Sn2GeSeTe2 [P3m1] was studied in LDA (remark: doubtful: the gap is so narrow that the bands may be inverted), where its electron band mass equals 0.11 m_e.
Within PBEsol, AlInGa4P3As3 [P1] is found to have an avg. distance from Al to its 4 NNs of 2.422 Å.
Ti3HfSi8 [Amm2] was studied in PBE, where its a-axis length equals 7.196 Å, its lattice parameter b equals 3.585 Å and its lattice parameter c equals 13.84 Å.
Within AM05, a (10-10) film of Fe2Ni (about 10 Å thick ({211} on the underlying cubic axes)) is found to have a magnetic moment of 1.99 Bohr magnetons per atom.
A nanosheet of CuAgI2 [P21/m] (2 layers) was studied in PBE+D3, where its IP equals 4.95 eV.
A neutral C vacancy (next to 6 Nb) in HfNb3C4 [R-3m] (32-atom cell, from the pure elements) was studied in MACE-MPA-0 (machine-learned potential), where its formation enthalpy equals 0.24 eV.
hexagonal LaCl3 [P63/m] was studied in r²SCAN, where its a-axis length equals 7.535 Å and its lattice parameter c equals 4.373 Å. Experiment gives it a = 7.483, c = 4.364 Å (hexagonal).
A sheet of MgSnIBr5 was studied in PBE (remark: doubtful), where its CBM depth below vacuum equals 5.18 eV.
Within PBEsol, InAl3P4 [P-43m] is found to have a formation enthalpy of -0.48 eV/atom.
Ba2MoWO8 [I-4] was studied in r²SCAN, where its crystallographic density Dx equals 5.619 g/cm3, its mean nearest-neighbour distance equals 1.945 Å, its a-axis length equals 5.637 Å, its lattice parameter c equals 12.69 Å and its avg. distance from Ba to its 8 NNs equals 2.765 Å.
Within PBE+rVV10L, a (11-20) slab of PtSTe [P3m1] (7.7 Å film) is found to have a density of electronic states g(E) within roughly 0.2 eV on either side of the Fermi level of 0.724 states/eV per atom.
Within vdW-DF-cx, a nanosheet of ZrHfS4 [P2/m] (1 layer) is found to have a calculated band gap of 1.03 eV.
Within HSE06@PBE, SiSeS [Ima2] is found to have a calculated band gap of 2.93 eV.
Within PBE, the (100) surface of WTiO4 [I-4m2] (3.9 Å film) is found to have a density of electronic states g(E) within roughly 0.2 eV on either side of the Fermi level of 0.518 states/eV per atom.
zinc-blende SiGe [F-43m] was studied in r²SCAN, where its highest Γ-point phonon frequency of the simulation cell equals 414.3 1/cm.
A (110) slab of FeNi [P4/mmm] (5.1 Å film) was studied in PBEsol, where its mean nearest-neighbour distance equals 2.412 Å, its extent of the slab's atomic coordinates along the surface normal equals 3.482 Å and its smallest interatomic separation equals 2.394 Å.
Within HSE06, a S substitutional on Se (site 3 of 3) in a sheet of As2Se3 (1 in 18) is found to have a CBM depth below vacuum of 4.49 eV.
Within r²SCAN, TaZrSi2 [R-3m] is found to have an a-axis length of 3.721 Å and a lattice parameter c of 18.22 Å.
Within PBE, rocksalt InN [Fm-3m] is found to have an a-axis length of 4.710 Å, a crystallographic density Dx of 8.190 g/cm3, a mean nearest-neighbour distance of 2.355 Å and a smallest interatomic separation of 2.355 Å. Experimentally, InN (wurtzite, P63mc) has a density of 6.88 g/cm³ (300 K).
Within PBE, Al2GaCaAs [P3m1] is found to have a formation enthalpy of -0.38 eV/atom.
Within PBEsol, In2GaP2As [Cm] is found to have an electron band mass of 0.04 m_e.
A neutral Mg vacancy defect in B4 MgO (36-atom cell) was studied in r²SCAN, where its total spin magnetic moment of the cell equals 2 μB and its maximum local spin moment equals 0.386 μB.
Hg2MnS3 [I-4m2] was studied in PBEsol, where its maximum local spin moment equals 3.789 μB.
A nanosheet of skippenite (Bi2Se2Te) [R-3m] (2 layers) was studied in PBE+D3(BJ), where its direction-averaged hole mass mh (harmonic mean) equals 0.291 m_e.